{"compound": "strontium orthosilicate (Sr2SiO4)", "space_group": "Fddd, orthorhombic", "method": "r²SCAN+D4", "remark": "doubtful: it includes the strain energy of another functional's geometry", "energy of formation [eV per atom]": -3.31, "lab value": "Sr2SiO4 (phase not stated): formation enthalpy = -2304.5 kJ/mol (298 K)"}